Calculated properties

| Formula | Space group | System | Functional | Electronic density of states near the Fermi level (within about 0.4 eV) [states/eV per atom] |
|---|---|---|---|---|
| Pd4Zn2GaSn | P4/mmm | neutral Sn-on-Pd antisite (SnPd), 32-atom cell | OFR2 | 0.345 |
| Ta2GaC MAX phase | - | - | optB86b-vdW | 0.362 |